Computed values

compound & space group & functional & result \\
\hline
Mg2ZrO4 & C2/m & DFT (r2SCAN) & mean Bader basin volume (Mg) 4.9 Å³; mean Bader basin volume (Zr) 10.4 Å³; mean Bader basin volume (O) 17.5 Å³ \\
K$_2$Zn$_3$O$_4$ & No. 15 & DFT (r2SCAN) & mean Bader basin volume (K) 18.8 Å³; mean Bader basin volume (Zn) 10.9 Å³; mean Bader basin volume (O) 15.0 Å³ \\
Ca2Pd9Ga3 & C2/c & DFT (r2SCAN) & mean Bader basin volume (Ca) 12.6 Å³; mean Bader basin volume (Pd) 18.7 Å³; mean Bader basin volume (Ga) 13.0 Å³ \\
PdIrTeO$_6$ & No. 163 & DFT (r2SCAN) & mean Bader basin volume (Pd) 14.4 Å³; mean Bader basin volume (Ir) 12.2 Å³; mean Bader basin volume (Te) 9.2 Å³; mean Bader basin volume (O) 11.6 Å³ \\